When Ni2AuAg in P2/m is calculated with DFT (PBEsol), the mean Ni-site bond distance (CN = 12) is 2.690 Å.

When GaN₂Sc in P4/mmm is calculated with r2SCAN meta-GGA, the E_f is -1.1 eV per atom.

We ran DFT (PBEsol) on Au₂GeInNi₂Pd₂ in P3m1 (remark: doubtful) and found that its electronic density of states near the Fermi level (within about 0.4 eV) is 0.780 states/eV per atom.

We ran DFT (PBEsol) on ZrTiSi2 in Pmmn and found that its electronic density of states near the Fermi level (within about 0.2 eV) is 0.406 states/eV per atom.

We ran GFN1-xTB (tight binding) on B₃NP₂ in P3m1 (under uniaxial strain of -0.75% in the [112̄0] direction) and found that its V/N is 10 Å³ per atom.

We ran DFT (PBE) on Al₂As₃GaInP in Pm (+0.5% equibiaxial strain in (001)) and found that its V/N is 24 Å³ per atom.

When H₄V₂Zr in I4₁/a is calculated with MS2 (remark: doubtful: it includes the strain energy of another functional's geometry), the E_f is -0.4 eV per atom.

We ran DFT (PBE) on Fe₂HoNi₂Si₂ in Pnnm and found that its V/N is 13 Å³ per atom.

When FeGa₂Te₄ in P4̄2m (+2% equibiaxial strain in (001)) is calculated with DFT (PBEsol) (remark: not the ground state), the electronic density of states near the Fermi level (within about 0.2 eV) is 0.469 states/eV per atom, the spin polarization P close to the Fermi level is -64.14 %, the maximum spin magnetic moment on a single atom is 3.031 μ_B, the strain energy is 3.549 meV/atom and the avg. in-plane stress (+ = tension) is 0.989 GPa.

When NiSn₂Zn in P3̄m1 (at a pressure of 7.5 GPa) is calculated with PET-OMat-S (machine-learned potential), the V/N is 18 Å³ per atom.

When BaPTe₃ in P2₁/c is calculated with revPBE, the average electron effective mass is 0.48 m0.

When InAlAsSb in R3m is calculated with DFT (PBE) (remark: doubtful), the C44 is 22.62 GPa, the ν (Hill average) is 0.276, the empirically estimated Vickers hardness is 3.853 GPa, the v_L (polycrystal) is 4.185 km s⁻¹, the transverse wave speed c_T in a polycrystalline solid is 2.328 km s⁻¹ and the Θ_D (elastic) is 248.8 K.

We ran HSE06@PBE on Cs₂I₆LiSb in Fm3̄m (-0.75% equibiaxial strain in (001)) and found that its calculated lowest direct bandgap is 2.832 eV.

We ran PBE+D3(BJ) on GeO₄Si in Cmmm (under +1.12% shear between [001] and [100]) and found that its strain energy is 0.699 meV/atom and its shear stress is 2.274 GPa.

When PbGe7 in Pmm2 (+4.5% shear strain between [100] and [010]) is calculated with DFT (PBE), the calculated energy band gap is 0.0 eV.

We ran MACE-MPA-0 (machine-learned potential) on Ag₃AuCu₂Sn₂ in Amm2 and found that its V/N is 18 Å³ per atom.